Computed values

Formula  Space group  System  Theory  Calculated band-gap energy [eV]
β1-Cu3Al  Fm-3m  +1% uniaxial strain along [001]  mBEEF  0.00
Tl$_2$CaGeSe$_4$  #121  at the lattice parameters of CaTl$_2$SiSe$_4$  DFT (PBEsol)  0.46
SnTiTe$_4$  #156  (0001)-plane biaxial strain: +1.5%, cell clamped out of plane  r2SCAN+SOC  0.00
Sc$_5$LuN$_6$  #164  -  HSE12s+SOC  1.01
Ti$_2$TaHfN$_4$  #139  at the lattice parameters of HfZrTi$_2$N$_4$  DFT (PBEsol)  0.00
ordered PbHf$_{0.5}$Ti$_{0.5}$O$_3$  #8  -  DD-RSH-CAM  3.50
SnRu  #194  -  HISS  0.00
PdYLiGe  #216  -  GW (G₀W₀@r2SCAN)  0.78
L12 Pt$_3$Mn  #221  (111) plane strained biaxially by +1%  HSE06 hybrid DFT  0.00
SnHg$_2$CdTe$_4$  #82  -  SG4  0.19
W3Cr5  P4/mmm  on the lattice of V3Cr5  r2SCAN meta-GGA  0.00
Sn$_3$Ca$_2$O$_8$  #12  uniaxial strain ∥ [010]: -1%  DD-r2SCANH  5.82